Simulation summary

We ran DFT-PBE on chromium disilicide (P6_422) (under an applied pressure of 4.5 GPa) and found that its volume strain εV is -2.163 %.